Calculated properties

the CsCl-type RuAl(110) / Si-terminated fluorite CoSi2(111) junction (listed from the bottom up, strained by up to 2.1%, each crystal's close-packed rows turned from the last one's by 9°) was studied in PBEsol + Landauer transport (remark: the same calculation in r2SCAN missed its lab check on sharp joins of pure metals; an idealized interface), where its specific resistance equals 1.70 fΩ m², its mean electron reflection probability (incident from the lower RuAl) equals 72.7 %, its mean electron reflection probability (incident from the upper CoSi2) equals 54.6 % and its Landauer conductance per area equals 0.3744 ×10¹⁵ S/m². the Σ59 (553)[1-10] symmetric tilt grain boundary in fluorite CoSi2 was studied in LAK + Landauer transport (remark: the same calculation in r2SCAN missed its lab check on pure metals' clean boundaries; a lower structure may exist), where its specific resistance equals 3.68 fΩ m², its mean electron reflection probability equals 74.9 % and its Landauer conductance per area equals 0.2035 ×10¹⁵ S/m². Within LAK + Landauer transport, 7 O atoms/nm² at the interface between MnP-type NiSi(010) and MnP-type NiSi(010) (stack order bottom → top, close-packed rows ∥) (remark: the same calculation in r2SCAN missed its lab check on sharp joins of pure metals; an idealized interface) is found to have a specific resistance of 3.05 fΩ m², a mean electron reflection probability of 62.9 % and a Landauer conductance per area of 0.2059 ×10¹⁵ S/m². Within PBEsol + Landauer transport, the Σ3 (44-5)/(-2-27)[1-10] asymmetric tilt grain boundary in fcc Rh (remark: the same calculation in r2SCAN missed its lab check) is found to have a specific resistance of 0.427 fΩ m², a mean electron reflection probability (incident from the (44-5) grain) of 47.7 %, a mean electron reflection probability (incident from the (-2-27) grain) of 50.9 % and a Landauer conductance per area of 1.156 ×10¹⁵ S/m². the Σ51 (551)[1-10] symmetric tilt grain boundary in rock-salt TiC was studied in r²SCAN + Landauer transport (remark: this method missed its lab check on pure metals' clean boundaries), where its specific resistance equals 8.69 fΩ m², its mean electron reflection probability equals 73.7 % and its Landauer conductance per area equals 0.08481 ×10¹⁵ S/m². the Ir(fcc)/Ta(bcc, 2 ML)/Ir(fcc) stack in the (111)/(110)/(111) orientation (bottom-up layer order, 6:5:6 surface meshes in the common cell, largest strain 0.9%, in-plane misorientation of close-packed rows 19° between layers 1 and 2 and 19° between layers 2 and 3, twinned electrodes) was studied in PBEsol with spin–orbit coupling + Landauer transport (remark: the same calculation in r2SCAN missed its lab check on sharp joins of pure metals; an idealized interface), where its specific resistance equals 1.41 fΩ m², its mean electron reflection probability equals 71.8 % and its Landauer conductance per area equals 0.5091 ×10¹⁵ S/m². the hcp Ru(0001) / FeB-type TiSi(010) junction (listed from the bottom up, matched at 15:3 surface cells, strained by up to 1.6%, each crystal's close-packed rows turned from the last one's by 8°) was studied in r²SCAN + Landauer transport (remark: this method missed its lab check on sharp joins of pure metals; an idealized interface; it has moments that may be an artifact), where its specific resistance equals 4.19 fΩ m², its mean electron reflection probability (incident from the lower Ru) equals 90.7 %, its mean electron reflection probability (incident from the upper TiSi) equals 39.2 % and its Landauer conductance per area equals 0.1550 ×10¹⁵ S/m². the θ-CuAl2(110)/N (8.2 nm⁻²)/θ-CuAl2(110) junction with Al termination below and Al2 termination above (stack order bottom → top, close-packed rows ∥) was studied in PBEsol + Landauer transport (remark: the same calculation in r2SCAN missed its lab check on sharp joins of pure metals; an idealized interface; a lower structure may exist), where its specific resistance equals 2.45 fΩ m², its mean electron reflection probability equals 69.3 % and its Landauer conductance per area equals 0.2832 ×10¹⁵ S/m².